With DFT (r2SCAN), we obtain for GaPt₂Pa [Pnma, #62] a total magnetic moment per atom of 0.00 μ_B/atom.

Calculations on SnInCuSe₄ [I4̄, #82] with r²SCAN+rVV10 yield a total magnetic moment per atom of 0.00 μ_B/atom.

With r²SCAN+rVV10, we obtain for FeOCl [Pmn21] a total magnetic moment per atom of 0.00 μ_B/atom.

With DFT (r2SCAN), we obtain for Mn2SiO5 [C2/c] a total magnetic moment per atom of 0.00 μ_B/atom.

Calculations on CrMg₃S₄ [I4/mcm, #140] with hybrid DFT (HSE06) yield a total magnetic moment per atom of 0.00 μ_B/atom.

Calculations on BaNa₄I₅ [P4/nmm, #129] with DFT (r2SCAN) yield a total magnetic moment per atom of 0.10 μ_B/atom.

Calculations on RuI₂F₂ [Cmmm, #65] with DFT (r2SCAN) yield a total magnetic moment per atom of 0.00 μ_B/atom.

With r²SCAN+rVV10, we obtain for Be2I3Br [C2] a total magnetic moment per atom of 0.00 μ_B/atom.

Calculations on zircon-type VPrO₄ with DFT (r2SCAN) (remark: 4f moments left out) yield a total magnetic moment per atom of 0.00 μ_B/atom.

Calculations on LiH [Fm-3m] with DFT (PBE) yield a total magnetic moment per atom of 0.00 μ_B/atom.

With DFT (r2SCAN), we obtain for AlTc₂Np [Fm3̄m, #225] a total magnetic moment per atom of 0.68 μ_B/atom.

Calculations on NaBC₂O₆ [C2, #5] with DFT (r2SCAN) yield a total magnetic moment per atom of 0.00 μ_B/atom.

With r²SCAN+U, we obtain for Ni9O10 [P4/m] a total magnetic moment per atom of 0.00 μ_B/atom.

Calculations on Lu₂SbS₃Br₃ [P2₁/m, #11] with r²SCAN+D4 yield a total magnetic moment per atom of 0.00 μ_B/atom.

Calculations on AcMnO₃ [Pm3̄m, #221] with DFT (r2SCAN) yield a total magnetic moment per atom of 0.80 μ_B/atom.

Calculations on Li3Fe2CrO6 [C2/m] with r²SCAN+U yield a total magnetic moment per atom of 0.00 μ_B/atom.

With r²SCAN+rVV10, we obtain for SrKSb [Pnma, #62] a total magnetic moment per atom of 0.00 μ_B/atom.

Calculations on MgRuSi [P4/nmm] with DFT (r2SCAN) yield a total magnetic moment per atom of 0.00 μ_B/atom.

With hybrid DFT (HSE06), we obtain for alpha-quartz GeO2 [P3121] a total magnetic moment per atom of 0.00 μ_B/atom.

Calculations on Zr6RuCdZn [P-6] with DFT (r2SCAN) yield a total magnetic moment per atom of 0.00 μ_B/atom.

With DFT (r2SCAN), we obtain for SnTiNi₂ [P6₃/mmc, #194] a total magnetic moment per atom of 0.00 μ_B/atom.

Calculations on Pd3F8 [C2/m] with DFT (r2SCAN) yield a total magnetic moment per atom of 0.00 μ_B/atom.

With DFT (r2SCAN), we obtain for Zr₂CS [P6̄m2, #187] a total magnetic moment per atom of 0.00 μ_B/atom.

With r²SCAN+rVV10, we obtain for InPS₄ [I4̄, #82] a total magnetic moment per atom of 0.00 μ_B/atom.

With hybrid DFT (HSE06), we obtain for Mn₃B₂O₆ [Cc, #9] a total magnetic moment per atom of 0.00 μ_B/atom.

Calculations on In₃TlTe₆ [Cm, #8] with DFT (r2SCAN) yield a total magnetic moment per atom of 0.00 μ_B/atom.

With DFT (r2SCAN), we obtain for Be₄NiFeMn₂ [P4/mmm, #123] a total magnetic moment per atom of 0.96 μ_B/atom.

With DFT (PBE), we obtain for UMnC2 [Pnma] a total magnetic moment per atom of 0.28 μ_B/atom.

Calculations on Rh₃Ru₄Sc₉ [Pm3̄m, #221] with DFT (r2SCAN) yield a total magnetic moment per atom of 0.00 μ_B/atom.

Calculations on TbKSe₄ [P4/nbm, #125] with DFT (PBE) (remark: 4f moments left out) yield a total magnetic moment per atom of 0.00 μ_B/atom.

Calculations on AcNaCs₂Cl₆ [Fm3̄m, #225] with r²SCAN0 yield a total magnetic moment per atom of 0.00 μ_B/atom.

With DFT (r2SCAN), we obtain for RaOs2O6 [P-31m] (remark: the magnetic order is undecided) a total magnetic moment per atom of 0.00 μ_B/atom.